bare Si(100) slab with p(2×2) dimer buckling, surface Si atom (bonded to 3 Si, and to F of the adsorbate; 0.3 Å below the adsorbate-free surface's top heavy atom; one of 3 alike) beside reacted SF6 (split into F3S (on Si) and 3 × F (on Si)), θ = 0.85 nm⁻²
functional: r2SCAN ΔSCF on r2SCAN+rVV10 geometries
remark: its lab check passed, but had no case like this; other products may be lower
core-level Si 2p3/2 binding energy (from the vacuum level of the adsorbate-free surface, calibrated to one measured line): 105.45 eV
core-level Si 2p3/2 binding-energy shift (relative to the substrate's own line): 1.20 eV
initial-state part of the Si 2p3/2 shift (relative to the substrate's own line): 0.78 eV
final-state (screening) part of the Si 2p3/2 shift (relative to the substrate's own line): 0.42 eV